{"compound": "ordered AgBr0.75Cl0.25", "space_group": "Pm-3m, #221", "method": "PET-OMAD-S+D3(BJ) (machine-learned potential)", "alloy formation enthalpy from the Fm-3m parent compounds AgCl and AgBr [meV per atom]": 4.421}